Computed values

1. wurtzite AlN in P63mc, Ca on Al's site next to Zn on Al's site, charge -1, spin 1/2, about Cs symmetry, nucleus: Al with 4 N at 1.87 to 1.90 Å, 4.5 Å from the atom with the most spin, mean of 2 alike: r2SCAN on HSE06 geometries (remark: rough, as it's sensitive to the k-mesh; the isotropic part lacks core polarization) isotropic component of the aluminum-27 hyperfine interaction 2.29 MHz, axial part b of the aluminum-27 hyperfine interaction (A∥ = A_iso + 2b) 1.26 MHz
2. pristine Al(111), ordered monolayer of the carboxylic acid C7HF5O2 (R-COOH → RCOO* + ½ H2, R = pentafluorophenyl), 3.63 molecules per nm², 2 per cell: rev-vdW-DF2 avg. no. of bonds to substrate 2 per molecule, mean molecule–substrate oxygen–aluminum bond distance 1.90 Å